Calculated properties

free-standing HfO₂ slab (parent phase: monoclinic P21/c, orientation: (1̄11), cation layers: 6), with 2 H2O taken up on each face, doped with 1 La for Hf and 1 interstitial H per 44 Å² cell, dopants in the second cation layer; PBEsol on r²SCAN+rVV10 geometries (remark: not checked against measurements; sensitive to the arrangement of H); Δ(E_vac,near − E_vac,far) on doping (faces near to and far from the dopants) -0.25 eV
amorphous Hf2Si2O5N2, one Ar atom, at one cell's bottleneck, centred 1.04 Å from the nearest atom of the undisturbed glass, closest contact Ar to O 2.51 Å, at the transition state; r²SCAN+rVV10 (remark: a learned potential made the glass; bonds of the glass change; what the saddle joins is unconfirmed; the top is approximate, as no saddle converged); rigid-host harmonic ω_max of the guest 310 cm^-1; harmonic wavenumber ν̃ of the 2nd highest guest mode in a rigid glass matrix 260 cm^-1
gas-phase ion-pair formation e⁻ + ZrH(iPr)3 → Zr(iPr)3⁺ (rearranged) + H⁻ + e⁻; ωB97M-V//ωB97X-D3(BJ) (remark: not checked against measurements); thermochemical threshold at 0 K 7.31 eV
SiO₂/Si(110), Si atom (bonded to 1 O at 1.62 Å and 3 Si at 2.33 to 2.34 Å; bonded to the added O; 9.0 Å into the Si from the interface) at interstitial O (charge 0; 7.9 Å into the Si from the interface) in a stack; r²SCAN ΔSCF on HSE06 geometries (remark: atoms' shifts narrowly missed their lab check; one small model of the interface; the frozen core made Si's shifts 12% too large in test molecules); Si 2p core-level shift relative to the mean binding energy inside defect-free Si 0.61 eV
α-cristobalite SiO2(101) with 4.9 single silanols per nm², band of the bend of OH bonded to Hf and Si (one mode per cell) at the reacting site after the step Ge-O-H* + HfCl4 → Ge-O-HfCl3* + HCl (earlier: GeCl4 binds at O-H and loses Cl as HCl, then H2O replaces the grafted group's Cl with OH, releasing HCl (three times)), 1.6 nm² cell; rev-vdW-DF2 (remark: such values missed their lab check in r2SCAN+rVV10; the product may have lower forms); harmonic frequency 1243 cm^-1
amorphous mixed oxide of indium, gallium and zinc in the atomic proportions 3:2:1, O atom (bonded to 1 In and 2 Ga; 2.87 Å from the defect) at an O vacancy (charge 0; the missing O was bonded to 1 In and 2 Ga; nearest metals Ga at 1.5 Å, In at 1.9 Å, Ga at 2.2 Å, Ga at 3.4 Å and Ga at 3.5 Å); r2SCAN (remark: not checked against measurements; a learned potential made the glass; with the core hole its sign may differ); O 1s binding energy shift without final-state effects, relative to the O average in the defect-free film -0.08 eV; O 1s binding energy shift in the initial-state approximation, relative to the same atom without the defect -0.07 eV
wurtzite GaN (P6₃mc), arsenic–arsenic complex (As_N–As_N), charge +1, spin 1/2, about Cs symmetry, nucleus: Ga with 3 N at 1.92 Å and 1 As at 2.34 Å, 2.34 Å from the atom with the most spin, mean of 2 alike; HSE06 (remark: the isotropic part lacks core polarization); ⁶⁹Ga isotropic hyperfine coupling 108 MHz; ⁶⁹Ga anisotropic hyperfine parameter b (A∥ = a + 2b) 26.3 MHz
reactant complex of the gas-phase protolysis Rh(CH2CHCHCH2)Cp + CH3C(O)OH → Rh(CH2CHCHCH2)(CH3C(O)O) + CpH, singlet; PW6B95-D3(BJ)//ωB97X-D3(BJ) (remark: not checked against measurements); enthalpy at 298 K with respect to the infinitely separated reactants -31.6 kJ/mol
wurtzite ZnO (P63mc), Rh on Zn's site, neutral, 3 unpaired electrons, 1e20 defects/cm³; PBEsol (partly with r²SCAN force constants) + T-matrix and Boltzmann transport (remark: the same calculation in r2SCAN missed its lab check; leaves out scattering by the defect's spin or reorientation); mean phonon-defect scattering rate τ⁻¹ at 1.5 THz from the mass perturbation VM alone 0.46 ns⁻¹; mean phonon-defect scattering rate τ⁻¹ at 2 THz from the mass perturbation VM alone 2.3 ns⁻¹; mean phonon-defect scattering rate τ⁻¹ at 3 THz from the mass perturbation VM alone 14 ns⁻¹; mean phonon-defect scattering rate τ⁻¹ at 4 THz from the mass perturbation VM alone 10 ns⁻¹
amorphous InGaZnO4 (cooled at 270 K/ps), In atom (bonded to 6 O; 3.53 Å from the defect) (the higher in shift of 2 such) at an O vacancy with one H 2.7 Å away (charge -1; as H on metal; the missing O was bonded to 1 In, 1 Ga and 1 Zn; the metals nearest to the vacant site are In at 1.3 Å, Ga at 1.6 Å, Zn at 2.7 Å, In at 3.1 Å and Ga at 3.4 Å); r2SCAN (remark: not checked against measurements; a learned potential made the glass; metals trap two of the electrons, and in HSE06 such forms are almost never as stable as charge +1; without the cell's charged background, about 0.2 eV higher per unit of positive charge; with the core hole its sign may differ); In 1s binding energy shift without final-state effects, relative to the In average in the defect-free film 0.39 eV; In 1s binding energy shift in the initial-state approximation, relative to the same atom without the defect 0.19 eV
H-terminated Si(110) (one H per surface Si atom), etch step (*Si)(*SiH)2SiBr + HCl(g) → (*Si)(*SiH)SiBrCl + *SiH2 (HCl breaking the Si-Si chain bond), 1.25 nm² cell; r²SCAN+rVV10 (remark: its k-points omit Γ, so the gap may be too wide); E_HOMO − E_vac of the slab before reaction -5.47 eV; lowest unoccupied orbital energy of the initial slab on the absolute vacuum scale -3.39 eV; highest occupied energy level of the slab relative to vacuum after the reaction step and removal of any gaseous product -5.58 eV; slab LUMO energy vs. vacuum after reaction, with any gas-phase product removed -3.56 eV
MgO (Fm-3m), Ga on Mg's site next to Li on Mg's site, charge -1, spin 1/2, about C2v symmetry, nucleus: O with 1 Ga at 2.03 Å, 4 Mg at 2.07 to 2.10 Å and 1 Li at 2.21 Å, 2.03 Å from the atom with the most spin, mean of 2 alike; r²SCAN on HSE06 geometries (remark: this charge is never the stable one; in a test radical the isotropic part was over 25% off the all-electron value); ¹⁷O hyperfine coupling (Axx + Ayy + Azz)/3 -105 MHz; ¹⁷O dipolar hyperfine coupling T (A∥ = a_iso + 2T) -9.72 MHz
pyridine adsorbed on hydroxylated monoclinic ZrO2(001), with 7.5 bridging OH per nm², coverage 0.93 per nm², intact; r²SCAN+rVV10; d_min(N_ads-Zr_surf) 2.46 Å
Si₀.₅Ge₀.₅(100)-2×1 with one H saturating the dangling bond of each dimer atom, etch step (*Ge)(*Si)(*SiH)GeH + HCl(g) → (*Ge)(*Si)GeHCl + *SiH2 (HCl breaking the Ge-Si dimer bond), at the Ge that starts bonded to H at 1.54, Si at 2.40, Si at 2.46 and Ge at 2.44 Å, whose 2.46 Å bond breaks, 1.22 nm² cell; HSE06-D3(BJ)//r²SCAN+rVV10 (remark: not checked against measurements; one random arrangement of the alloy); E_ads of the reactant (negative if bound) -0.25 eV; E_rxn (product minus isolated reactants) -0.69 eV
5-layer stack of InSe in AbbA CaaC BccB CaaC AbbA stacking, sites lettered from the bottom, anions in capitals; r²SCAN+rVV10; lattice constant (fixed at the monolayer value) 4.005 Å
polar orthorhombic HfO₂ (Pca2₁), aluminum–yttrium complex (Al_Hf–Y_Hf), charge -1, spin 1/2, about C1 symmetry, nucleus: Hf with 7 O at 2.06 to 2.30 Å, 3.58 Å from the atom with the most spin; r²SCAN on HSE06 geometries (remark: this charge is never the stable one; the electron may be partly the host's own; the isotropic part lacks core polarization); isotropic hyperfine coupling constant of ¹⁷⁷Hf -5.66 MHz; ¹⁷⁷Hf anisotropic hyperfine parameter b (A∥ = a + 2b) 0.32 MHz